Calculated properties

| Formula | Space group | System | Theory | Remark | Result |
|---|---|---|---|---|---|
| CaPd4Au8 | C2/m | neutral Au vacancy (14-fold site), 26-atom cell | DFT (r2SCAN) | - | density of states within about 0.4 eV of the Fermi level 0.389 states/eV per atom |
| GdCu2O4 | I41/a | N substituting for O, 1 in 16 | DFT (PBEsol) | - | density of states within about 0.4 eV of the Fermi level 0.373 states/eV per atom; spin polarisation near the Fermi level 20.42 %; net spin moment of the cell 30.59 μB; largest spin moment on one atom 6.894 μB |
| CeY3S6 | P21/m, monoclinic | - | DFT (PBEsol) | - | density of states within about 0.4 eV of the Fermi level 0.785 states/eV per atom; largest spin moment on one atom 0.818 μB |
| Zr4C2NO | R-3m | - | DFT (LDA) | - | density of states within about 0.4 eV of the Fermi level 0.308 states/eV per atom |
| Mg3Sc2Au2Zn | P-4m2, tetragonal | neutral Sc vacancy, cell size N_atoms = 32 | DFT (r2SCAN) | - | density of states within about 0.4 eV of the Fermi level 0.525 states/eV per atom |
| full-Heusler MnCo2Ge | - | Mn-site Cd, 1 out of 8 | DFT (r2SCAN) | - | density of states within about 0.4 eV of the Fermi level 0.483 states/eV per atom; spin polarisation near the Fermi level 25.28 %; net spin moment of the cell 36.19 μB; largest spin moment on one atom 3.314 μB |
| MAX-phase Mo2GaC | - | Mo-site Ni, 1 out of 16 | DFT (PBEsol) | - | density of states within about 0.4 eV of the Fermi level 0.542 states/eV per atom |
| Sc2Ta5VRu8 | I4/mmm, tetragonal | - | DFT (PBEsol) | - | density of states within about 0.4 eV of the Fermi level 0.815 states/eV per atom; spin polarisation near the Fermi level 18.50 %; shear modulus (Hill average) 90.11 GPa; Young's modulus (Hill average) 240.3 GPa; highest zone-centre vibration of the computed cell 290.6 cm⁻¹; largest spin moment on one atom 1.268 μB |
| MgAu6Ag | P-6m2, hexagonal | neutral H interstitial, cell size N_atoms = 24 | DFT (r2SCAN) | - | density of states within about 0.4 eV of the Fermi level 0.281 states/eV per atom |
| ZrRhAs | Pnma, orthorhombic | Rh-site Cu, with 25% copper | DFT (LDA) | - | density of states within about 0.4 eV of the Fermi level 0.462 states/eV per atom |
| BaMnIrAs2 | I-4m2, tetragonal | - | DFT (r2SCAN) | not the ground state | density of states within about 0.4 eV of the Fermi level 0.585 states/eV per atom; spin polarisation near the Fermi level 31.05 %; largest spin moment on one atom 3.620 μB |
| Ti3Ir | Fm-3m | neutral Ir vacancy, 32-atom cell | mBEEF | - | density of states within about 0.4 eV of the Fermi level 1.272 states/eV per atom |
| Nb4SeS | Imma, orthorhombic | - | DFT (LDA) | - | density of states within about 0.4 eV of the Fermi level 0.622 states/eV per atom |
| InGaSb2 | C222 | Sn substituting for In (site 2 of 2), 1 in 9 | DFT (r2SCAN) | doubtful: the cells may differ in a second way, such as a distortion that only some of them made, so their differences needn't come from the stated change | density of states within about 0.4 eV of the Fermi level 0.405 states/eV per atom |
| AlB2-type WB2 | P6/mmm | - | DFT (r2SCAN) | - | density of states within about 0.4 eV of the Fermi level 0.437 states/eV per atom |
| Y5TeSe5 | P-1 | - | DFT (r2SCAN) | - | density of states within about 0.4 eV of the Fermi level 0.344 states/eV per atom |